Computed values

SiO2 (amorphous, surface OH: 4.1 nm⁻²), band of the bend of OH bonded to Si (mixed with the Si-O stretch of OH bonded to Si; the lower in wavenumber of 2 such; 3 modes per cell) at the reacting site after the step O-H* + HfCl4 → O-HfCl3* + HCl, simulation cell of 1.5 nm² / rev-vdW-DF2 (remark: such values missed their lab check in r2SCAN+rVV10; one small patch, and a learned potential made the glass; the product may have lower forms) / ω_harm (intensity-weighted mean): 864 cm-1